r2SCAN meta-GGA run on an O vacancy with added N near the interface of amorphous Al2O3 on amorphous InGaZnO4, 2.4 Å into the amorphous InGaZnO4 from interface 1 (remark: one site in one model; the glass itself may hold the carrier; a nearby site is lower; a lower state of another sort isn't counted; includes a wider rearrangement of the stack; its depth differs with its charge; the same calculation in HSE06 missed its lab check) finished: ε(+3/+2) − E_VBM, a-InGaZnO4 = 0.88 eV
TASK run on near-interface oxygen vacancy in a-SiO2/a-InGaZnO4, structural model 2, at a depth of 1.8 Å in amorphous SiO2 from interface 2 (remark: one site in one model; a metastable level in HSE06; the same calculation in HSE06 missed its lab check) finished: ε(+2/+1) − E_VBM, a-InGaZnO4 = 2.43 eV, ε(+1/0) − E_VBM, a-InGaZnO4 = 1.25 eV